First-principles data

ordered LaRu₂Si₀.₅Ge₁.₅N [Amm2] by PBEsol → N(E) within ~0.4 eV of E_F 0.519 states/eV per atom, largest normal-mode wavenumber at the simulation cell's Brillouin-zone center 887.6 cm⁻¹